According to HSE06 on r²SCAN+rVV10 geometries, planar layered-hexagonal GaN, constrained flat (wz (0001) in-plane lattice, ε∥ = +3%) (remark: not checked against measurements) has a relative energy with respect to the wurtzite film of 448.9 meV per formula unit.

At the HSE06 on r²SCAN+rVV10 geometries level, GaN:Sc (16.7 cat%), layered hexagonal structure with the layers fixed flat (in-plane lattice fixed to that of wurtzite (0001) at 0% biaxial strain, one Ga₄₀Sc₈N₄₈ special quasirandom structure) (remark: not checked against measurements) shows a relative energy with respect to the wurtzite film of 453.4 meV per formula unit.

At the DFT (PBEsol) level, layered hexagonal (held flat) AlN with In on 33.3% of the cation sites (clamped to the wurtzite phase's (0001) plane at -1% biaxial strain, one quasi-random Al32In16N48 cell) (remark: not checked against measurements) shows a relative energy with respect to the wurtzite film of 561.0 meV per formula unit.

At the DFT (PBEsol) level, ZnO:Mg (16.7 cat%), layered hexagonal structure with the layers fixed flat (in-plane lattice fixed to that of wurtzite (0001) at -1% biaxial strain, one Zn₄₀Mg₈O₄₈ special quasirandom structure) (remark: not checked against measurements) shows a relative energy with respect to the wurtzite film of 273.1 meV per formula unit.

At the DFT (PBEsol) level, AlN:Gd (8.33 cat%), layered hexagonal structure with the layers fixed flat (in-plane lattice fixed to that of wurtzite (0001) at -2% biaxial strain, one Al₄₄Gd₄N₄₈ special quasirandom structure) (remark: not checked against measurements) shows a relative energy with respect to the wurtzite film of 541.1 meV per formula unit.

At the DFT (PBEsol) level, Al₀.₇₅Sc₀.₂₅N:Y (8.33 cat%), layered hexagonal structure with the layers fixed flat (in-plane lattice fixed to that of wurtzite (0001) at +2% biaxial strain, one Al₃₂Sc₁₂Y₄N₄₈ special quasirandom structure) (remark: not checked against measurements) shows a relative energy with respect to the wurtzite film of 120.4 meV per formula unit.

At the r²SCAN+rVV10 level, planar layered-hexagonal AlN, constrained flat (wz (0001) in-plane lattice, ε∥ = +3%) (remark: not checked against measurements) shows a relative energy with respect to the wurtzite film of 212.6 meV per formula unit.

According to DFT (PBEsol), layered hexagonal (held flat) AlN with Sc on 33.3% of the cation sites (clamped to the wurtzite phase's (0001) plane at -1% biaxial strain, one quasi-random Al32Sc16N48 cell) (remark: not checked against measurements) has a relative energy with respect to the wurtzite film of 253.0 meV per formula unit.